1. YV2Sn2 [#139]: DFT-HSE06 theoretical bandgap energy 0.00 eV
2. Ga4Si3GeTe4 [#8]: r2SCAN+rVV10 harmonic average of the effective mass of holes over crystal directions 0.233 m_e, Γ-point frequency of the computational cell's topmost phonon branch 448.2 cm^-1, ΔE_mix vs. R-3m GaGeTe and R-3m GaSiTe 0.634 meV/atom
3. CaSb2S3O [#8]: DFT (LDA) cell volume per atom 23.0 Å³/atom
4. Hg4SSe2Te [#156]: PET-OMat-S (machine-learned potential) lowest Γ-point phonon frequency excluding acoustic modes (imaginary reported as negative) 18.99 cm^-1
5. BeCd3Se4 [#215]: r2SCAN+D4 cell volume per atom 25.2 Å³/atom
6. SnSbAs2 [#8]: SG4 mean density of states in a window of roughly ±0.2 eV centred on EF 0.461 states/eV per atom, mean Fermi velocity ⟨vF⟩ 9.080 10⁵ m/s
7. Cs3KLi2P2 [#6], +3.38% shear deformation between [001] and [010]: DFT-PBEsol lowest Γ-point phonon frequency excluding acoustic modes (imaginary reported as negative) 39.82 cm^-1
8. Cd2Hg2ZnS5 [#160], +1.5% equibiaxial strain in (0001): DFT-HSE06 cell volume per atom 25.0 Å³/atom
9. NiAs-type BaO [P63/mmc], started as P63/mmc: DFT (LDA) cell volume per atom 19.4 Å³/atom
10. ZnHgTe2 [P-4m2]: DFT-r2SCAN cell volume per atom 31.8 Å³/atom
11. CuHg2GaSe3S [Cm]: DFT-HSE06 harmonic average of the effective mass of holes over crystal directions 0.183 m_e
12. RhPdNi2Ge2 [P4mm]: DFT-HSE06 mean density of states in a window of roughly ±0.4 eV centred on EF 0.274 states/eV per atom